| compound | symmetry | system | method | remark | result |
|---|---|---|---|---|---|
| IrPd | P4/mmm | (110) slab, 5.8 Å film | DFT (PBE) | - | surface energy 2.10 J/m² |
| ScZr4AlN2 | P-6m2 | - | DFT (PBEsol) | - | density of states within about 0.4 eV of the Fermi level 0.685 states/eV per atom |
| ordered Cd0.5Hg0.5Te | R3m | Ga dopant on a Hg site (GaHg), 1 in 7 | DFT (PBEsol) | doubtful: it includes the strain energy of another functional's geometry | substitution energy 0.04 eV |
| O3-sodium cobalt oxide | - | (11-20) slab, 8.7 Å film | r2SCAN+rVV10 | - | electron affinity 3.18 eV |
| Nb3S2O2 | Pm | P dopant on a S site (PS) (site 3 of 4), 25% P | DFT (PBEsol) | - | density of states within about 0.4 eV of the Fermi level 0.465 states/eV per atom |
| InSb (indium monoantimonide) | - | (110) slab, about 12 Å thick, with N for the outermost Sb | DFT (PBE) | - | mean distance to the nearest neighbour 2.442 Å; height between the outermost atoms 5.987 Å; distance from a replaced site to the nearest atom of the rest of the film 2.052 Å |
| 2H-MoTe2 | P63/mmc | Fe substituting for Mo, 1 in 8 | hybrid DFT (HSE06) | - | net spin moment of the cell 2 μB; largest spin moment on one atom 3.257 μB |
| LuRuS2 | R-3m | (11-20) slab, 7.7 Å film | DFT (PBE) | - | surface energy 0.72 J/m² |
| ordered HgSe0.2Te0.8 | Cm | - | DFT (PBEsol) | - | lattice constant a 15.13 Å; lattice constant b 4.571 Å; lattice constant c 11.16 Å; density 7.888 g/cm³; mean distance to the nearest neighbour 2.758 Å; β of the conventional cell 119.7 ° |
| NbP (niobium monophosphide) | I41md | - | PW91 | doubtful: it includes the strain energy of another functional's geometry | formation energy -1.04 eV per atom |
| NiSi (nickel monosilicide) | Pmmn | neutral interstitial O (O_i), 32-atom cell | DFT (r2SCAN) | - | largest shift of a host atom 0.477 Å |
| MgZnSSe | P3m1 | Te substituting for Se, 1 in 9 | DFT (PBEsol) | - | lattice constant a 4.022 Å; lattice constant c 6.522 Å; mean distance from the doped site to its 4 nearest neighbours 2.639 Å; change in volume per atom 1.334 % |
| ordered GeSe0.5Te0.5 | P21/m | 2D sheet, 1 layer | rev-vdW-DF2 | - | ionization potential 4.47 eV |
| Fe2PtNi | C2/m | (010) slab, 6.7 Å film | PET-OMat-S (machine-learned potential) | - | surface energy 2.14 J/m² |
| AgInTe2 (silver indium ditelluride) | R3m | neutral vacancy on the Te sublattice (VTe) (next to 3 Ag and 1 In), 28-atom cell, from the pure elements | DFT (PBE) | - | formation energy 0.86 eV |
| La2Ni8AlGa | P-6m2 | - | PET-OMat-S (machine-learned potential) | - | bulk modulus 125 GPa |